orthorhombic Ti₂Ta₂VB₆ [Cmmm] was studied in r²SCAN, where its occupation n_3d per Ti atom equals 2.9, its barycentre of the filled part of the Ti 3d band referenced to the Fermi energy equals -2.24 eV, its occupation n_5d per Ta atom equals 3.9, its barycentre of the filled part of the Ta 5d band referenced to the Fermi energy equals -2.99 eV, its occupation n_3d per V atom equals 3.8 and its barycentre of the filled part of the V 3d band referenced to the Fermi energy equals -2.63 eV. orthorhombic Ba₃Ag₃In₈ [Immm] was studied in r²SCAN, where its reflectivity (450 nm) equals 65 %, its reflectivity (550 nm) equals 57 %, its reflectivity (633 nm) equals 61 % and its reflectivity (650 nm) equals 61 %. tetragonal Hf₂AlGe₄ [P4̄m2] was studied in r²SCAN, where its V/N equals 18.6 Å³/atom. Within r2SCAN+rVV10, orthorhombic MgHfSe₃ [Cmc2₁] is found to have an average Bader charge of Mg of 1.67 e, an average Bader charge of Hf of 2.05 e and an average Bader charge of Se of -1.24 e. Within r²SCAN, YGaGe [I41md] is found to have a mean imaginary part of the interband dielectric function from 800 to 2500 nm of 39. Within r²SCAN, tetragonal Zr₂ZnIn [P4/mmm] is found to have an average volume of zirconium atoms by Bader partitioning of 17.6 Å³, an average volume of zinc atoms by Bader partitioning of 20.0 Å³ and an average volume of indium atoms by Bader partitioning of 25.3 Å³. tetragonal AuBe₁₂ [I4/mmm] was studied in r²SCAN, where its Im ε_inter at ħω = 3 eV equals 24 and its Im ε_inter at ħω = 5 eV equals 11. hexagonal tungsten monohydride [P6₃/mmc] was studied in r²SCAN, where its occupation n_5d per W atom equals 5.1, its barycentre of the filled part of the W 5d band referenced to the Fermi energy equals -2.77 eV, its occupation n_1s per H atom equals 1.0 and its barycentre of the filled part of the H 1s band referenced to the Fermi energy equals -8.18 eV. Within r²SCAN, hexagonal YV₆Sn₆ [P6/mmm] is found to have a bulk modulus K of 129 GPa. Within r2SCAN+rVV10, tetragonal Rb₅LiO₂Se [P4/mmm] is found to have an ab-plane effective electron mass of 0.47 m_0 and an effective electron mass in the c direction of 0.40 m_0. Within r2SCAN+rVV10, triclinic C₁₅H₁₇N₅S₂ [P1̄] is found to have a heat of formation of -0.03 eV/atom. C21H14ClNO [P-1] was studied in r2SCAN+rVV10, where its occupation n_2p per N atom equals 3.4, its occupied N 2p band center relative to the valence band maximum equals -5.85 eV, its occupation n_3p per Cl atom equals 5.1 and its occupied Cl 3p band center relative to the valence band maximum equals -3.25 eV. Within r2SCAN+rVV10, half-Heusler lanthanum platinum bismuthide is found to have an Im ε_inter at ħω = 0.5 eV of 7.7, an Im ε_inter at ħω = 0.75 eV of 9.1, an Im ε_inter at ħω = 1 eV of 10, an Im ε_inter at ħω = 1.25 eV of 12, an Im ε_inter at ħω = 1.5 eV of 19 and an Im ε_inter at ħω = 2 eV of 29. triclinic Se₂F [P1] was studied in r2SCAN+rVV10, where its electron effective mass at 7° from [011] equals 0.25 m_0, its effective mass of conduction electrons along a direction inclined 13° to the reciprocal lattice vector a* equals 1.4 m_0 and its electron effective mass at 12° from [11̄1] equals 5.7 m_0. Within r²SCAN, hexagonal Zr₃Ni₂RhGa₃ [P6̄2m] is found to have a lightness (L*) of 79, a colour parameter a* of -5, a b* coordinate in CIELAB colour space of 2 and a chroma in the CIE L*a*b* colour space of 5. tetragonal Ta₄Nb₄Au [I4/mmm] was studied in r²SCAN, where its heat of formation equals -0.07 eV/atom. tetragonal LiCuCoF₆ [P4₂nm] was studied in HSE06, where its calculated VBM–CBM gap equals 2.92 eV. YCu4Co3O12 [Im-3] was studied in r2SCAN+U, where its electric field gradient Vzz at Co equals -9.62 ×10²¹ V/m², its EFG asymmetry (Co) equals 0.34, its Co quadrupolar coupling constant CQ (absolute value) equals 97.7 MHz, its highest pure quadrupole resonance frequency of cobalt equals 20.7 MHz, its electric field gradient Vzz at O equals -10.4 ×10²¹ V/m² and its EFG asymmetry (O) equals 0.46. Ra2AcBiO6 [R-3] was studied in r²SCAN, where its energy above hull (E_hull) equals 0.0 meV per atom, its atomisation energy per atom equals 5.08 eV/atom, its mass density equals 8.95 g/cm^3 and its formation energy E_f calculated with spin–orbit coupling (SOC) equals -2.459 eV/atom. monoclinic K₂CeNpN₄ [P2/m] was studied in r²SCAN, where its effective electron mass in the b direction equals 4.2 m_0, its electron m* at 8° relative to the a axis equals 6.5 m_0 and its electron effective mass at 8° from c* equals 26 m_0. Within HSE06, tetragonal Rb₃ZnCl₅ [I4/mcm] is found to have a calculated VBM–CBM gap of 5.76 eV. Within r²SCAN, cubic MgAgGa₄ [F4̄3m] is found to have a silver 4d density of states at the Fermi energy per eV per silver atom of 0.060, a gallium 4s density of states at the Fermi energy per eV per gallium atom of 0.12 and a gallium 4p density of states at the Fermi energy per eV per gallium atom of 0.28. orthorhombic BaPb₃S₄ [Cmmm] was studied in r2SCAN+rVV10 shifted to the HSE06 gap, where its long-wavelength refractive index equals 3.13, its ion-clamped dielectric constant equals 9.80, its n(589 nm) equals 3.75, its long-wavelength Δn equals 0.020, its Δn(589 nm) equals 0.084 and its optical absorption edge at 1 μm⁻¹ (direct transitions only) equals 1.59 eV. Within r²SCAN, rhombohedral Ni₃Au₂Sn₂ [R3̄m] is found to have a position of the reflectivity dip of 440 nm and a reflectivity at the dip wavelength of 43 %.